DFT results

low-density amorphous structure of InGaZnO$_4$ at 5.53 grams per cubic centimetre, O atom (bonded to 1 In and 2 Zn; 3.33 Å from the defect) at interstitial H (charge -1; as H on metal; nearest metals Ga at 1.7 Å, Zn at 1.8 Å, Zn at 2.1 Å, Zn at 3.3 Å and Ga at 3.7 Å) by HSE06 on r2SCAN geometries (remark: such values missed their lab check; a learned potential made the glass; usually not the lowest form at this charge; includes a lasting rearrangement of the glass) => oxygen-17 quadrupolar coupling C_Q 4.43 MHz